{"formula": "4H-silicon carbide", "case": "phosphorus–vacancy defect pair (P_Si–V_Si), hexagonal and quasi-cubic Si sites, net spin 3 μB at charge 0 and 2 μB at charge -1, metastable configuration at charge 0", "xc": "r2SCAN + one-dimensional multiphonon theory with HSE06 coupling", "remark": "from an extrapolated curve; other routes probably dominate; such values missed their lab check badly, and real capture can be far faster", "electron trapping cross-section at 300 K, direct multiphonon mechanism, trap charge 0 before capture [cm²]": 2.9e-20}
{"formula": "monoclinic gallium(III) oxide", "case": "vacancy–hydrogen defect pair (V_Ga–H_i), 4-coordinate Ga site, mean Ga–O bond length 1.84 Å, spin-only moments 1 μB (charge -1) and 0 μB (charge -2), charge -1 in a higher-lying local minimum", "xc": "DD-r2SCAN + one-dimensional multiphonon theory with HSE06 coupling", "remark": "such values missed their lab check badly, and real capture can be far faster", "electron trapping cross-section at 300 K, direct multiphonon mechanism, trap charge -1 before capture [cm²]": 1.8e-22}
{"formula": "2H-aluminum nitride", "case": "nitrogen interstitial (N_i), spin magnetic moments of 2 and 1 μB in charge states +1 and 0, respectively", "xc": "HISS + one-dimensional multiphonon theory with HSE06 coupling", "remark": "such values missed their lab check badly, and real capture can be far faster", "direct non-radiative multiphonon capture cross-section for holes at 300 K, defect initially in charge state 0 [cm²]": 2.5e-19}
{"formula": "baddeleyite-type hafnia", "case": "carbon–vacancy defect pair (C_O–V_O), O sites with 4 Hf ligands, mean bond length 2.20 Å, and 3 Hf ligands, mean bond length 2.08 Å, net spin moment 1 μB when the charge is -1 and 0 μB when it is -2, metastable geometry at charge -2", "xc": "HISS + one-dimensional multiphonon theory with HSE06 coupling", "remark": "such values missed their lab check badly, and real capture can be far faster", "electron trapping cross-section at 300 K, direct multiphonon mechanism, trap charge -1 before capture [cm²]": 7.2e-18}